Calculated properties

We ran r2SCAN+rVV10 on wurtzite GaN with Y on 50% of the cation sites (stress-free, one quasi-random Ga24Y24N48 cell) and found that its density is 5.407 g/cm³, its effective polar phonon frequency (perpendicular to c) is 423 cm-1 and its effective polar phonon frequency (along c) is 350 cm-1. When P21/c-phase ZrO2 doped with scandium (6.25% of cations), with oxygen vacancies on 1.56% of oxygen sites for charge compensation and on another 3.12% without compensation (stress-free, one quasi-random Zr30Sc2O61 cell) is calculated with r2SCAN+rVV10, the density is 5.646 g/cm³ and the effective polar phonon frequency is 354 cm-1. When 12.5 cat.% Y-doped monoclinic (P21/c) HfO2 with charge-compensating vacancies on 3.12% of the oxygen sites and the dopants filling consecutive cation planes perpendicular to the c axis of the polar phase (stress-free, Hf28Y4O62 cell) is calculated with r2SCAN+rVV10, the density is 9.466 g/cm³ and the effective polar phonon frequency is 322 cm-1. We ran r2SCAN+rVV10 on polar orthorhombic (Pca21) Hf0.5Zr0.5O2 with Y on 12.5% of the cation sites and compensating vacancies on 3.12% of the O sites ((111) film at -2% biaxial strain, one quasi-random Hf14Zr14Y4O62 cell) and found that its density is 7.915 g/cm³ and its effective polar phonon frequency is 301 cm-1.